DFT results

## the gas-phase dissociation Co2(CO)8⁺ (rearranged) → Co(CO)4⁺ + Co(CO)4
ωB97M-V//ωB97X-D3(BJ) results
remark: not checked against measurements; far from the other functionals; the double hybrid and the other functionals disagree; spin-contaminated; a ground state's spin is unsure
E_diss at 0 K: 0.65 eV

## the gas-phase dissociative electron attachment e⁻ + SnCl3(NH2) → SnCl2(NH2) + Cl⁻
r2SCAN-D4//ωB97X-D3(BJ) results
remark: not checked against measurements
thermochemical reaction threshold ΔE(0 K): -0.10 eV

## an isolated pair of neutral Mo and I atoms, lowest electronic state found, spin-unrestricted
scalar-relativistic r2SCAN results
expectation value of S² at a separation of 0.8 Å: 0.76
expectation value of S² at a separation of 0.9 Å: 3.76
expectation value of S² at a separation of 1 Å: 3.76
expectation value of S² at a separation of 1.1 Å: 3.76
expectation value of S² at a separation of 1.2 Å: 3.76
expectation value of S² at a separation of 1.3 Å: 0.76

## planar-constrained hexagonal h-AlN with 27.1% of the cations replaced by Sc, εxx = εyy = -1% referred to the wurtzite phase's (0001) plane, one SQS realization, Al35Sc13N48
PBEsol results
remark: not checked against measurements
relative energy (wurtzite film = 0): 303.5 meV per formula unit

## Cu bulk [Fm-3m], etch reaction Cu(s) + 2 Hhfac(g) → Cu(hfac)2(g) + H2(g)
rev-vdW-DF2//r2SCAN+rVV10 results
remark: only r2SCAN+rVV10 has a lab check's verdict
total reaction energy per atom removed: 1.05 eV

## otherwise H-covered Si(110), reaction SiHCl(g) → SiHCl* (addition to dangling bonds; the Si atom bridges the two sites) at two bonded surface atoms (bare Ge and bare Ge), 1.25 nm² cell
HSE06-D3(BJ)//r2SCAN+rVV10 results
remark: not checked against measurements
reaction energy relative to the separated reactants: -2.56 eV

## wurtzite AlN, interstitial Cl (Cl(i))
HSE06 results
remark: a lower state may be missing; not converged with the cell's size; the host's gap may be too narrow; this method missed its lab check
(1-/1+) CTL above the VBM: 3.08 eV
(1-/1+) CTL below the CBM: 2.52 eV

## amorphous In-Ga-Zn-O (In:Ga:Zn = 3:1:1), O atom (neighbours Zn at 1.86 Å (which has 3 O), Zn at 1.93 Å (4 O), Zn at 1.94 Å (4 O); 3.38 Å from the defect) at an O vacancy holding one H (charge -1; as H on metal; the missing O was bonded to 2 In and 1 Zn; nearest metals Ga at 1.1 Å, Zn at 1.8 Å, Zn at 2.0 Å, In at 3.3 Å and Zn at 3.4 Å)
LAK on r2SCAN geometries results
remark: such values missed their lab check; a learned potential made the glass; it may ionize in a larger cell; metals trap two of the electrons, and in HSE06 such forms are almost never as stable as charge +1
¹⁷O NMR quadrupolar coupling parameter C_Q: 3.67 MHz
EFG asymmetry parameter η: 0.34

## amorphous HfO2 with 6.7 OH per nm², MoO2Cl2 adsorbed on a full inhibitor layer of acetylacetone (enol) (bound by Hacac + OH* → C5H7O2* + H2O; 3.3 per nm²), less one molecule per cell,, 1.19 nm² cell, gas at 10 Pa
transition-state theory on optB88-vdW//r2SCAN+rVV10 results
remark: not checked against measurements; one patch of a glass that a learned potential made; with estimated vibrations
log10 θ_mol,eq (fractional, non-reactive) at 400 °C: -4.8

## single Co adatom on Co(0001) at an I coverage of 0.25 ML
RPBE results
remark: not checked against measurements; the added element's arrangement is assumed
Ed (hopping, easiest direction): 0.330 eV

## gas-phase reaction SiCl3(CH2CH2CH3) + Si(OCH3)(OSiH3)3 → Si(OSiH3)3(OSiCl2(CH2CH2CH3)) + CH3Cl, second reactant: a molecular model of a methoxy group; surface modeled: silica
ωB97M-V//ωB97X-D3(BJ) results
Eckart tunneling correction factor for the highest transition state at 100 °C: 1.2
Eckart tunneling correction factor for the highest transition state at 200 °C: 1.1
Eckart tunneling correction factor for the highest transition state at 300 °C: 1.1
Eckart tunneling correction factor for the highest transition state at 400 °C: 1.1

## sulfur–rubidium neutral-atom pair in isolation, unrestricted formalism, lowest electronic state obtained
scalar-relativistic r2SCAN results
expectation value of S² at a separation of 1.8 Å: 0.76
expectation value of S² at a separation of 2 Å: 0.76
expectation value of S² at a separation of 2.2 Å: 0.76
expectation value of S² at a separation of 2.4 Å: 0.76

## reaction Al(C2H5)3* + Ti(N(CH3)2)2Cl2* → Al(C2H5)3Cl* + Ti(N(CH3)2)2Cl* on Al-terminated γ-TiAl(110)
harmonic transition-state theory on optB88-vdW//rev-vdW-DF2 results
remark: the same calculation in rev-vdW-DF2 missed its lab check on barriers; close to its periodic image, so may depend on the cell's size; further bonds break past the saddle
log10 of the forward reaction rate per site in s⁻¹ at unit coverages and 200 °C: 4.2
log10 of the forward reaction rate per site in s⁻¹ at unit coverages and 300 °C: 5.7
log10 of the forward reaction rate per site in s⁻¹ at unit coverages and 400 °C: 6.8
log10 of the reverse rate constant in s⁻¹ at 300 °C, per site at unit coverages: 3.9

## gas-phase dissociative ionization e⁻ + GeMe2(tBu) → GeMe2 + tBu⁺ + 2 e⁻
r2SCAN-D4//ωB97X-D3(BJ) results
remark: not checked against measurements; a structure keeps a stray imaginary mode
thermochemical reaction threshold ΔE(0 K): 8.41 eV

## dissociative electron ionisation of an isolated GaF(OH)2 molecule into Ga(OH)2⁺, atomic fluorine and 2 outgoing electrons
B2GP-PLYP-D3(BJ)//ωB97X-D3(BJ) results
remark: not checked against measurements
thermochemical reaction threshold ΔE(0 K): 13.09 eV

## 2H-MoS2 [P63/mmc, no. 194], S-site C next to interstitial H (C(S)–H(i)), 2H polytype, at the measured lattice, charge -1, atom: S with 3 Mo at 2.40 Å and 1 C at 2.75 Å, 2.8 Å from the defect
r2SCAN results
ground-state q_Bader(S): -0.63 e
shift in the QTAIM atomic charge of S from its value in the defect-free crystal: 0.00 e